With CCSD(T)//ωB97X-D3(BJ), we obtain for the gas-phase dissociative ionization e⁻ + IrF2(OH) → IrF2 + OH⁺ + 2 e⁻ (remark: not checked against measurements) a 0 K thermochemical threshold energy of 15.53 eV.

With r2SCAN+rVV10, we obtain for wurtzite Al0.67Sc0.33N in which Be replaces 8.33% of the cations and O replaces 8.33% of the anions (single-domain, fully relaxed Al28Sc16Be4N44O4 supercell, one special quasi-random structure) (remark: functionals disagree widely) a clamped-ion piezoelectric constant e33 of -0.47 C/m2 and an internal-strain contribution to the piezoelectric constant e33 of 3.02 C/m2.

Calculations on the gas-phase dissociative electron attachment e⁻ + SnMe2I2 → SnMeI2 + CH3⁻ with PBE0-D3(BJ)//ωB97X-D3(BJ) (remark: not checked against measurements) yield a 0 K thermochemical threshold energy of 2.75 eV.

Calculations on the reaction 1/2 [RuCl4]2(g) + 2 [AlH(CH3)2]2(g) → Ru(s) + 4 Al(CH3)2Cl(g) + 2 H2(g) with RPBE//rev-vdW-DF2 (remark: this method missed its lab check, putting depositions too far uphill) yield an electronic energy of reaction of -5.14 eV, a ΔrG at 200 °C, pi = 1 bar for every gas of -7.83 eV, a ΔrG at 300 °C, pi = 1 bar for every gas of -8.35 eV and a ΔrG at 400 °C, pi = 1 bar for every gas of -8.87 eV.

With RPBE//r2SCAN+rVV10, we obtain for the reaction Hf(C2H5)2* + 2 F* → Hf vacancy + HfF2(C2H5)2(g) at a top Hf atom (originally bonded to 6 F) on HfF4 in amorphous form (in-plane supercell area: 1.39 nm2) (remark: not checked against measurements; one site of one small amorphous model) a desorption energy of the volatile etch product of 0.34 eV.

Calculations on a native N interstitial in wurtzite aluminum nitride (space group P6_3mc) (charge state 0, total spin 1/2, point group approx. Cs) with r2SCAN on HSE06 geometries yield a spin population summed over all Al atoms of 0.06 electrons and a spin population summed over all N atoms of 0.94 electrons.

Calculations on the scission by aqueous HF2⁻ of the Ti–N bond in a Ti(OH)3-NHTi(OH)3 cluster modeling the oxidized surface of titanium nitride (1 M etchant, 3 more waters treated explicitly, bond from the metal to the incoming group forms first) with ωB97M-V/SMD//B3LYP-D4 (remark: this method missed its lab check; includes the metal's uptake of water; the metal may hold too few waters; forms with a further bridge, which can be much lower, were left out) yield a product complex (PC) electronic energy relative to infinitely separated reactants of -203.3 kJ/mol.

With r2SCAN, we obtain for an O atom (bonded to 1 In, 2 Ga and 2 Zn; to 2 Ga and 3 Zn without the defect; 3.49 Å from the defect) at interstitial H (charge -1; as H on metal; nearest metals Zn at 1.6 Å, Ga at 2.0 Å, Zn at 3.0 Å, Zn at 3.1 Å and In at 3.2 Å) in a-InGaZnO4 (low density, 5.53 g/cc) (remark: such values missed their lab check; a learned potential made the glass; usually not the lowest form at this charge) a C_Q(¹⁷O) of 1.31 MHz and a η (EFG) of 0.72.

Calculations on an adlayer of atomic O on Si-terminated HfSi(210) (axes b < c < a) (1.07 nm² cell) with harmonic free energies on optB88-vdW//rev-vdW-DF2 (remark: not checked against measurements; rough, and ignores reactions; a lower bound, as no denser layer was counted) yield an equilibrium areal density of the adsorbate at 200 °C and an O2 pressure of 10 Pa of 15.0 per nm², an equilibrium areal density of the adsorbate at 300 °C and an O2 pressure of 10 Pa of 15.0 per nm² and an equilibrium areal density of the adsorbate at 400 °C and an O2 pressure of 10 Pa of 15.0 per nm².

With r2SCAN+rVV10, we obtain for the reaction SiH3(g) + H* → SiH4(g) (abstraction by a radical) at a surface Si atom on H-covered 4H-SiC(0001) (0.98 nm² simulation cell) a d(Si–H) at the TS (bond formed) of 1.83 Å, a d(Si–H) at the TS (bond cleaved) of 1.71 Å and a lower bound on the imaginary vibrational wavenumber of the transition state of 773 cm^-1.

Calculations on a single W adatom on diamond(111), with one H on each top C atom with PBEsol (remark: the same calculation in r2SCAN+rVV10 missed its lab check on metal adatoms; a lower site between the capping atoms may have been missed) yield an adsorption energy relative to the free atom (negative = bound) of -0.328 eV.

Calculations on the gas-phase dissociation Ru(CO)4(PMe3)⁺ → Ru(CO)4⁺ + PMe3 with ωB97M-V//ωB97X-D3(BJ) (remark: not checked against measurements; far from the other functionals) yield a ΔE of dissociation at 0 K of 2.45 eV.

With HSE06 on r2SCAN geometries, we obtain for an extra Ir atom in hydrogenated amorphous silicon carbonitride (SiCN:H) with 39% H (charge +2, Fermi level at mid-gap, mean over cells' lowest sites) (remark: not checked against measurements; the glass is a bond-switching model; the glass settled further in some cells) a solution energy relative to a free iridium atom of -2.15 eV.

Calculations on silica (space group P3_121) (α-quartz phase, tensile loading in the [10-10] direction, remaining stresses relaxed to zero) with r2SCAN yield an interatomic distance of the most elongated Si-O neighbor pair at 10% strain in tension of 1.626 Å, an interatomic distance of the most elongated Si-O neighbor pair at 12.5% strain in tension of 1.634 Å, an interatomic distance of the most elongated Si-O neighbor pair at 15% strain in tension of 1.642 Å, an interatomic distance of the most elongated Si-O neighbor pair at 17.5% strain in tension of 1.652 Å, an interatomic distance of the most elongated Si-O neighbor pair at 20% strain in tension of 1.663 Å and an interatomic distance of the most elongated Si-O neighbor pair at 22.5% strain in tension of 1.677 Å.

With spin-polarized r2SCAN+rVV10 on geometries relaxed without spin, we obtain for the short-circuited Cr/BaTiO3/Cr heterostructure (tetragonal P4mm film, all layers (001)-oriented) (TiO2-terminated film of 17 cation planes, bcc Cr electrodes coherently strained to the film, sharp interfaces, monodomain) (remark: the same calculation in r2SCAN+rVV10 missed its lab check; sensitive to spin; carriers spilled into the film in r2SCAN+rVV10, so barriers and fields reflect a pinned band edge, not the interface; includes any change in the interface's bonding) a change in the interfacial barrier EC − EF on ferroelectric switching (P away from minus toward the electrode) of 0.18 eV.

With rev-vdW-DF2, we obtain for HCl* on Si-terminated t-MoSi2(112) (remark: this method missed its lab check on binding energies) a harmonic Gibbs free energy of adsorption at 10 Pa and 200 °C of 0.69 eV, a harmonic Gibbs free energy of adsorption at 10 Pa and 300 °C of 0.88 eV and a harmonic Gibbs free energy of adsorption at 10 Pa and 400 °C of 1.08 eV.

With PBE0-D3(BJ)/SMD//B3LYP-D4 with no outer waters, we obtain for the aqueous equilibrium [MoO4]²⁻ + H2O2 ⇌ [MoO3(O2)]²⁻ + H2O (ligand, in any protonation state: peroxide) (remark: not checked against measurements, and ωB97M-V/SMD's mean absolute error on binding constants is 8.1 log units) a common logarithm of the reaction equilibrium constant at 25 °C of 2.0.

With r2SCAN+rVV10, we obtain for a free-standing Hf0.5Zr0.5O2 slab (parent phase: monoclinic P21/c, orientation: (110), cation layers: 8) (alternating Hf/Zr layers, 2 substitution(s) of 2 F for one O per 38 Å² cell on each side) (remark: the same calculation in HSE06 missed its lab check; the k-mesh can miss a band edge) a bulk-referenced ionization potential on the side with the higher vacuum level of 9.78 eV and an IP (bulk VBM, lower-vacuum-level side) of 9.71 eV.

With ωB97M-V//ωB97X-D3(BJ), we obtain for the gas-phase dissociative ionization e⁻ + SnMe(OMe)2 → SnMe(OMe) + OCH3⁺ (rearranged) + 2 e⁻ (remark: not checked against measurements) a 0 K thermochemical threshold energy of 8.94 eV.

Calculations on missing O atom near the interface of a HfO2 film on Si(001) (interface 1: HfO2/top Si(001) face, depth into amorphous HfO2: 5.3 Å, site coordination: 3 Hf) with HSE06 (remark: one site in one model; this method missed its lab check) yield an A_iso(177Hf) of the atom with the highest spin population, q = +1 of 74.3 MHz.

Calculations on an ordered monolayer of the aminosilane C16H21NSi (O-H* + R-SiMe2(NMe2) → O-SiMe2R* + HNMe2, R = biphenyl-4-yl) on hydroxylated α-Al2O3(0001) surface with 15.3 bridging OH groups per nm² with rev-vdW-DF2 (remark: this kind of calculation missed its lab check; at one density or more, includes a rearrangement of the surface) yield a grafting density σ with minimum energy per molecule (σ = 2.04, 2.56 or 3.41) of 2.04 molecules/nm².

With optB88-vdW//rev-vdW-DF2, we obtain for TiCl4* + SiI3* -> TiCl3* + SiClI3* on Si-terminated C54-TiSi2 (111) (remark: the same calculation in rev-vdW-DF2 missed its lab check; further bonds break past the saddle; the top lies below the separated reactants or products) an Ea relative to separately adsorbed reactants of 0.71 eV.

With ωB97M-V/C-PCM//B3LYP-D4, we obtain for H3PO4-assisted hydrolysis of the Si–N bond of Si(OH)-NH at a corner of the Si4(NH)6 cage (silicon nitride cluster model, other corners H-terminated) in aqueous solution (3 additional explicit water molecules, 1 M etchant, associative pathway, not the lowest path found) (remark: this method missed its lab check; ωB97M-V's Si-N barriers are far below those from measured etch rates) a Gibbs free energy barrier at 25 °C (largest rise from the reactants or any preceding minimum) of 29.9 kJ/mol.

Calculations on dissociative electron attachment to gas-phase CH2CHO yielding H⁻ and CHCHO (parent molecule: vinoxy radical) with B2GP-PLYP-D3(BJ)//ωB97X-D3(BJ) (remark: not checked against measurements; a species has a lower, rearranged form) yield a 0 K thermochemical threshold energy of 4.14 eV.